{"formula": "EuAuZn2Ge", "sg": "#107", "xc": "DFT (r2SCAN)", "magnetic moment [μB/atom]": 1.38}
{"formula": "Fe2Co2Cu5Au3", "sg": "#8", "xc": "HSE12s", "magnetic moment [μB/atom]": 0.94}
{"formula": "Ag3CuRu2", "sg": "#38", "case": "+1.5% biaxial strain in the (001) plane", "xc": "DFT-LDA", "magnetic moment [μB/atom]": 0.11}
{"formula": "TaZrTi2O8", "sg": "#89", "xc": "mTASK", "magnetic moment [μB/atom]": 0.08}
{"formula": "CuS2O7", "sg": "#2", "xc": "hybrid DFT (HSE06)", "magnetic moment [μB/atom]": 0.10}
{"formula": "CsRbCdNiF6", "sg": "#216", "case": "spins ferromagnetic", "xc": "AM05", "magnetic moment [μB/atom]": 0.20}
{"formula": "Co5CuAl4", "sg": "#123", "case": "at 2.5 GPa", "xc": "vdW-DF2", "magnetic moment [μB/atom]": 0.00}
{"formula": "MnPt3O6", "sg": "Cmmm", "xc": "SOGGA", "remark": "not the ground state", "magnetic moment [μB/atom]": 0.48}
{"formula": "ReSnS2Se2", "sg": "#164", "xc": "optB86b-vdW", "magnetic moment [μB/atom]": 0.15}
{"formula": "NpTe", "sg": "Fm-3m", "xc": "LDA (VWN)", "magnetic moment [μB/atom]": 2.21}
{"formula": "MnGe2", "sg": "I4/mmm", "xc": "WC", "magnetic moment [μB/atom]": 0.34}
{"formula": "ErSeBr", "sg": "#59", "case": "on the lattice of ErSeI", "xc": "MS-B86bl", "magnetic moment [μB/atom]": 1.00}
{"formula": "PdRuF6", "sg": "P3", "xc": "DFT (PBEsol)", "magnetic moment [μB/atom]": 0.11}
{"formula": "Co2Pt2PdNi", "sg": "P4mm", "case": "+1.5% biaxial strain in the (001) plane, other dimensions held", "xc": "PBEsol+SOC", "magnetic moment [μB/atom]": 0.91}
{"formula": "L12 Fe3Ga", "xc": "optB88-vdW+SOC", "magnetic moment [μB/atom]": 1.72}
{"formula": "YFeCd5", "sg": "#123", "xc": "MGGAC", "remark": "not the ground state", "magnetic moment [μB/atom]": 0.00}